Calculated properties

intermetallic Ca4La (No. 166), point defect V_Ca^{0} (next to 12 Ca), 35-atom cell, Ca-rich | r2SCAN | formation energy 1.17 eV
Sr2InSbO6 (P21/c), neutral In-on-Sb antisite, 40-atom cell, from the pure elements | r²SCAN+D3(BJ)-ATM (remark: doubtful: it includes the strain energy of another functional's geometry) | formation energy 4.53 eV
Ta9VGe6 (Amm2), neutral Ta vacancy (next to 5 Ge, 8 Ta and 2 V), 32-atom cell, from the pure elements | r2SCAN | formation energy 1.94 eV
intermetallic MgMo4Ir5 (No. 123), point defect V_Mg^{0}, 40-atom cell, from the pure elements | PBEsol | formation energy 2.71 eV
Sc3HfAl8 (Cm), neutral Hf-on-Al antisite (site 2 of 4), 36-atom cell, from the pure elements | HSE06 (remark: doubtful: it includes the strain energy of another functional's geometry) | formation energy 1.92 eV
intermetallic Mg14InBi (No. 123), point defect V_Mg^{0} (site 5 of 5), 32-atom cell, from the pure elements | AM05 (remark: doubtful: it includes the strain energy of another functional's geometry) | formation energy 0.74 eV
lithium scandium titanium oxide (LiScTi2O6) (No. 26), point defect V_O^{0} (next to 1 Li and 2 Ti), 40-atom cell, from the pure elements | vdW-DF-cx (remark: doubtful: it includes the strain energy of another functional's geometry) | formation energy 6.20 eV
PbSSeSn (No. 11), point defect S_Pb^{0}, 32-atom cell, from the pure elements | r2SCAN | formation energy 2.46 eV
Ni5Ge3 (P63/mcm), neutral Ni vacancy (8-fold site), 32-atom cell, Ni-rich | LDA (remark: doubtful: it includes the strain energy of another functional's geometry) | formation energy 0.70 eV
intermetallic MoIr6Rh (No. 187), point defect Rh_Ir^{0} (site 1 of 2), 24-atom cell, from the pure elements | r2SCAN | formation energy -0.04 eV
intermetallic Sc2PdCu (No. 123), point defect Sc_Cu^{0}, 32-atom cell, from the pure elements | BEEF-vdW (remark: doubtful: it includes the strain energy of another functional's geometry) | formation energy 1.75 eV
potassium sodium indium antimonide (K2NaInSb2) (No. 64), point defect V_Sb^{0} (9-fold site), 24-atom cell, from the pure elements | r²SCAN+D3(BJ) (remark: doubtful: it includes the strain energy of another functional's geometry) | formation energy 2.33 eV